Calculated properties

rhombohedral Sc3AlO6 (space group R-3, #148) / r²SCAN / ρ: 3.90 g cm⁻³ / formation energy ΔE_cp relative to the most competing phases: -1 meV/atom / cohesive energy per atom: 6.99 eV per atom
Ag2TiSnO6 (space group Pmmn) / r²SCAN+rVV10 / ρ: 7.01 g cm⁻³ / formation energy ΔE_cp relative to the most competing phases: 52 meV/atom / cohesive energy per atom: 4.80 eV per atom
hexagonal LuOsPd (space group P6_3/mmc, #194) / r²SCAN / ρ: 15.13 g cm⁻³ / formation energy ΔE_cp relative to the most competing phases: 385 meV/atom / cohesive energy per atom: 5.81 eV per atom / Fermi-level density of states: 0.66 per eV per atom
Mn3RuGaSb5 (space group C2/m) / r²SCAN+rVV10 / ρ: 7.56 g cm⁻³ / formation energy ΔE_cp relative to the most competing phases: 111 meV/atom / cohesive energy per atom: 3.56 eV per atom / Fermi-level density of states: 0.39 per eV per atom
CrRuSbO7 (space group Cc) / r²SCAN+U+rVV10 / ρ: 6.13 g cm⁻³ / formation energy ΔE_cp relative to the most competing phases: 62 meV/atom / Fermi-level density of states: 0.20 per eV per atom
triclinic Au2ScRuO6 (space group P-1, #2) / r²SCAN / ρ: 6.37 g cm⁻³ / formation energy ΔE_cp relative to the most competing phases: 102 meV/atom / cohesive energy per atom: 4.71 eV per atom
tetragonal VTe (space group P4/nmm, #129) / r²SCAN+rVV10 / ρ: 5.79 g cm⁻³ / formation energy ΔE_cp relative to the most competing phases: 310 meV/atom / cohesive energy per atom: 4.02 eV per atom
Ba2Nb2O5 (space group P4/mmm) / r²SCAN / ρ: 6.46 g cm⁻³ / formation energy ΔE_cp relative to the most competing phases: 56 meV/atom / cohesive energy per atom: 6.31 eV per atom / Fermi-level density of states: 0.28 per eV per atom
K4BN2Cl (space group P21/m) / r²SCAN / ρ: 1.98 g cm⁻³ / formation energy ΔE_cp relative to the most competing phases: 54 meV/atom / cohesive energy per atom: 3.49 eV per atom
hexagonal Cu3Ga2P4 (space group P-6m2, #187) / r²SCAN+rVV10 / ρ: 4.95 g cm⁻³ / formation energy ΔE_cp relative to the most competing phases: 152 meV/atom / cohesive energy per atom: 3.78 eV per atom / Fermi-level density of states: 0.20 per eV per atom
trigonal ZrTi3Mn3Fe3Si2 (space group P3m1, #156) / r²SCAN / ρ: 6.33 g cm⁻³ / cohesive energy per atom: 4.81 eV per atom / Fermi-level density of states: 0.408 per eV per atom
monoclinic Ge3Se4 (space group Pm, #6) / r²SCAN+rVV10 / ρ: 4.97 g cm⁻³ / formation energy ΔE_cp relative to the most competing phases: 26 meV/atom / cohesive energy per atom: 3.53 eV per atom
monoclinic MnAl3N4 (space group Pm, #6) / r²SCAN / ρ: 3.71 g cm⁻³ / formation energy ΔE_cp relative to the most competing phases: 115 meV/atom / cohesive energy per atom: 5.40 eV per atom / Fermi-level density of states: 0.14 per eV per atom
rhombohedral ZrNb2O5 (space group R-3, #148) / r²SCAN / ρ: 5.45 g cm⁻³ / formation energy ΔE_cp relative to the most competing phases: 34 meV/atom / cohesive energy per atom: 7.08 eV per atom
orthorhombic Mo3O8 (space group Cmmm, #65) / r²SCAN+rVV10 / ρ: 4.74 g cm⁻³ / cohesive energy per atom: 5.81 eV per atom / Fermi-level density of states: 0.239 per eV per atom
cubic ordered MnCd0.5Zn0.5 (space group Fm-3m, #225) / r²SCAN / ρ: 7.41 g cm⁻³ / formation energy ΔE_cp relative to the most competing phases: 97 meV/atom / cohesive energy per atom: 2.22 eV per atom / Fermi-level density of states: 0.40 per eV per atom
lammerite (Cu3(AsO4)2) / r²SCAN+U / ρ: 5.38 g cm⁻³ / formation energy ΔE_cp relative to the most competing phases: 45 meV/atom [experiment: density 5.18 g/cm³ (lammerite)]
SrBi2O6 (space group P-31m) / r²SCAN / ρ: 6.91 g cm⁻³ / formation energy ΔE_cp relative to the most competing phases: 22 meV/atom / cohesive energy per atom: 4.06 eV per atom
monoclinic Sb2O3 (space group P2_1/m, #11), non-spin-polarized / r²SCAN+rVV10 / ρ: 4.80 g cm⁻³ / cohesive energy per atom: 4.20 eV per atom [experiment: Sb2O3 (phase not stated): cohesive energy 4.14 eV per atom (heats of formation); Sb2O3 (valentinite, Pccn): density 5.8292 g/cm³ (298 K, X-ray diffraction)]
monoclinic Ba5C2F2 (space group P2_1/m, #11) / r²SCAN / ρ: 4.02 g cm⁻³ / cohesive energy per atom: 4.43 eV per atom / Fermi-level density of states: 0.29 per eV per atom
Bi2PdHfO6 (space group P21/c) / r²SCAN / ρ: 9.12 g cm⁻³ / formation energy ΔE_cp relative to the most competing phases: 51 meV/atom / cohesive energy per atom: 5.07 eV per atom
PrZn3WN5 (space group P21) / r²SCAN / ρ: 7.28 g cm⁻³ / formation energy ΔE_cp relative to the most competing phases: 37 meV/atom
triclinic SiN2O7 (space group P-1, #2) / r²SCAN+rVV10 / ρ: 2.15 g cm⁻³ / formation energy ΔE_cp relative to the most competing phases: 24 meV/atom / cohesive energy per atom: 4.47 eV per atom
monoclinic Mo5P3 (space group P2_1/m, #11), non-spin-polarized / r²SCAN+rVV10 / ρ: 8.10 g cm⁻³ / cohesive energy per atom: 5.56 eV per atom / Fermi-level density of states: 0.464 per eV per atom